DFT results

Mg2CrSbO6 (space group P21/m) was studied in r2SCAN+U, where its stiffness coefficient c11 equals 302 GPa, its stiffness coefficient c12 equals 102 GPa, its stiffness coefficient c13 equals 125 GPa, its stiffness coefficient c22 equals 334 GPa, its stiffness coefficient c23 equals 106 GPa and its stiffness coefficient c33 equals 380 GPa.
La2PdCu4Ge3 (space group P-4m2) was studied in r²SCAN, where its stiffness coefficient c11 equals 169 GPa, its stiffness coefficient c12 equals 56.5 GPa, its stiffness coefficient c13 equals 88.1 GPa, its stiffness coefficient c33 equals 150 GPa, its stiffness coefficient c44 equals 39.8 GPa and its stiffness coefficient c66 equals 33.4 GPa.
AlOF (space group Pnma) was studied in r²SCAN, where its stiffness coefficient c11 equals 240 GPa, its stiffness coefficient c12 equals 43.8 GPa, its stiffness coefficient c13 equals 77.9 GPa, its stiffness coefficient c22 equals 208 GPa, its stiffness coefficient c23 equals 45.4 GPa and its stiffness coefficient c33 equals 166 GPa.
Within r²SCAN, AgCuF6 (space group R-3) is found to have a stiffness coefficient c15 of -9.4 GPa.